First-principles data

| Compound | System | Functional | Remark | Result |
|---|---|---|---|---|
| antifluorite sodium selenide | point defect P_Se, 1 out of 8 | DD-r2SCANH | doubtful: the k-mesh, or the interpolation on it, may be too coarse | computed largest energy gap near the Fermi level 1.573 eV; computed energy of the lowest unoccupied state relative to the highest occupied state 1.573 eV |
| cubic zinc nitride | point defect Ga_Zn, 1 out of 24 | AM05 | doubtful: it includes the strain energy of another functional's geometry | energy of substitution 0.15 eV |